Task: estimate the DFT (PBEsol) result for Cl₆InPbSc in P312 (+1.5% [0001] uniaxial strain, lateral dimensions fixed).
Answer: theoretical smallest direct gap 2.946 eV

Q: What does B3PW91 give for Hf₂Se₆Sn in C2/m (+5.4% shear deformation between [010] and [100])?
A: The theoretical smallest direct gap is 1.683 eV.

Task: estimate the HSE06+D3(BJ) result for C₄H₄N₆S₂ in C2/c (P = 2 GPa).
Answer: theoretical smallest direct gap 4.867 eV

Task: estimate the HSE06+D3(BJ) result for CdF₄H₂ in C2/m (same cell size and shape as H₂HgF₄).
Answer: theoretical smallest direct gap 6.400 eV